Calculations on an O atom (bonded to 2 In, 1 Ga and 1 Zn; to 1 In, 1 Ga and 1 Zn without the defect; 3.98 Å from the defect) at an O vacancy holding one H (charge +1; as H on metal; the missing O was bonded to 1 In, 1 Ga and 2 Zn; nearest metals Ga at 1.9 Å, In at 2.3 Å, Zn at 2.6 Å, Zn at 3.1 Å and In at 3.6 Å) in amorphous InGaZnO4 with LAK on r2SCAN geometries (remark: such values missed their lab check; a learned potential made the glass; includes a lasting rearrangement of the glass) yield a C_Q(¹⁷O) of 2.34 MHz.